1. AlN (space group P-6m2, hexagonal): r2SCAN meta-GGA energy difference ΔE with respect to the wurtzite phase 883.9 meV per atom
2. CdS (space group P6_3/mmc, hexagonal): PBE+D3(BJ) energy difference ΔE with respect to the wurtzite phase 99.21 meV per atom